Simulation summary

Q: What does DFT-r2SCAN give for interstitial H in amorphous In-Sn oxide (In:Sn = 1:1) (charge -1, with H bonded to Sn at 1.89 Å, In at 2.11 Å, In at 2.44 Å, and 2.38 Å from the nearest O) (remark: a learned potential made the glass; this method's wavenumbers just missed their lab check)?
A: The highest H vibrational frequency in the harmonic approximation is 1302 1/cm and the q_Bader(H) is -0.49 e.

Q: What does DFT-r2SCAN give for H interstitial in amorphous In-Ga-Mg-O (In:Ga:Mg = 1:1:1) (defect charge -1, H lying 2.46 Å from the closest O and bound to Ga at 1.76 Å and to Mg at 2.08 and 2.17 Å) (remark: a learned potential made the glass; this method's wavenumbers just missed their lab check)?
A: The highest H vibrational frequency in the harmonic approximation is 1340 1/cm and the q_Bader(H) is -0.63 e.

Q: What does DFT-r2SCAN give for an O vacancy holding one H in amorphous In-Hf-Zn oxide (In:Hf:Zn = 3:1:2) (charge -1, with H bonded to Zn at 1.67 Å, Hf at 2.14 Å, Hf at 2.22 Å, and 2.31 Å from the nearest O) (remark: a learned potential made the glass; this method's wavenumbers just missed their lab check)?
A: The highest H vibrational frequency in the harmonic approximation is 1632 1/cm and the q_Bader(H) is -0.55 e.

Q: What does DFT-r2SCAN give for H at an interstitial site in amorphous In-Mg oxide (In:Mg = 5:1 at. ratio) (q = -1, H–In = 1.87 and 2.11 Å, nearest O at 2.56 Å from H) (remark: a learned potential made the glass; this method's wavenumbers just missed their lab check)?
A: The highest H vibrational frequency in the harmonic approximation is 1329 1/cm and the q_Bader(H) is -0.46 e.